| formula | method | shortest distance across [Å] | interface dipole [eV] |
|---|---|---|---|
| Hf (0001)/CeO$_{2}$ (111) | r²SCAN+rVV10 | 2.01 | 0.0140 |